Simulation summary

formula & space group & case & method & remark & result \\
\hline
ordered YTe$_{0.5}$S$_{0.5}$ & #160 & - & PET-MAD-S 1.6 (machine-learned potential) & - & volume per atom 25 A^3/atom \\
ordered SrGaAlTe$_{0.5}$S$_{3.5}$ & #8 & - & PET-MAD-S 1.6 (machine-learned potential) & - & formation enthalpy -1.5 eV/atom \\
Al1 Pd1 & #198 & +2.25% shear strain between [110] and [001] & DFT-PBEsol & - & lowest zone-center optical phonon frequency (negative if imaginary) 129.8 cm-1 \\
Ca1 Ge2 Pd1 Pt1 & #119 & - & HSE12s+SOC & - & DOS within ~0.2 eV of E$_{F}$ 0.421 states/eV per atom \\
Be4 O3 Te1 & #215 & - & DFT-r2SCAN & doubtful: the cell and its end members may not have kept one structure & enthalpy of mixing ΔH$_{mix}$ from the F$\bar{4}$3m end members BeTe and BeO 801.0 meV/atom \\
Pt1 S6 Se2 Sn3 & #156 & -2.4% uniaxial strain along [11-20] & r2SCAN+D3(BJ) & - & volume per atom 23 A^3/atom \\
Pr2Ag2ZnHgGa4 & C222 & - & PET-OMat-S (machine-learned potential) & without LO-TO splitting & top zone-centre optical mode 233 cm-1 \\
A15 Nb3Si & Pm-3n & +3% biaxial strain in the (001) plane, other dimensions held & DFT-r2SCAN & - & average nearest-neighbor distance 2.644 Å; shortest Si–neighbor distance in the first coordination shell 2.879 Å; largest Si–ligand distance in the first coordination shell 2.924 Å \\
Ag1 Ga1 Hg2 Te4 & #121 & +2.4% biaxial strain in the (001) plane & HSEsol & - & volume per atom 32 A^3/atom \\
Nb2 Sn1 & #65 & - & SG4 & - & formation enthalpy -0.2 eV/atom \\
O6 Ra2 Sn1 Zr1 & #225 & - & DFT-PBEsol & without LO-TO splitting & top zone-centre optical mode 730 cm-1 \\
Cu1 Ge1 Ti2 & #123 & +1% biaxial strain in the (001) plane & DFT-HSE06 & - & lowest zone-center optical phonon frequency (negative if imaginary) 120.6 cm-1 \\
Pt2RhAl & P4/mmm & - & r2SCAN-L & - & formation enthalpy -0.6 eV/atom \\
GeSnO4 & Cmmm & - & DFT (LDA) & - & volume per atom 11 A^3/atom \\
Y4RuNi & I422 & - & DFT-HSE06 & - & calculated band gap 0.0 eV \\
Ga1 Ir1 N1 Sr2 & #123 & - & DFT-r2SCAN & - & volume per atom 22 A^3/atom \\
Mo1 O8 Si1 Y2 & #82 & - & CHGNet 0.3.0+D3(BJ) (machine-learned potential) & - & volume per atom 12 A^3/atom \\
V5Pt & Cmmm & - & PET-OMat-S (machine-learned potential) & - & volume per atom 14 A^3/atom \\
ordered Ba$_{2}$Sn$_{0.5}$Si$_{0.5}$S$_{4}$ & #6 & - & DFT-PBEsol & - & bulk modulus K 31 GPa \\
FrCsAgGaCl6 & F-43m & - & PET-MAD-S 1.6 (machine-learned potential) & - & bulk modulus K 32 GPa \\
Cd1 Ge1 O4 Sn1 & #26 & - & MACE-MPA-0 (machine-learned potential) & doubtful: it relaxed to a cell whose proportions differ from the given one's by over 8% & shear modulus (VRH average) 33.33 GPa; Young's modulus E in the Hill approximation 87.47 GPa; Poisson's ratio (Hill) 0.312; polycrystalline longitudinal sound velocity 4.372 km s⁻¹; polycrystalline transverse sound velocity 2.285 km s⁻¹; θ$_{D}$ from elastic constants 318.3 K \\
Co1 Ni2 Sc3 & #123 & - & HISS & doubtful & volume per atom 17 A^3/atom \\
Au1 Ti1 Zn2 & #216 & - & DFT-r2SCAN & - & room-temperature resistivity 39 μΩ·cm \\
Au2 Ba1 La1 Sn2 & #164 & - & SevenNet-0 (machine-learned potential) & - & formation enthalpy -0.8 eV/atom \\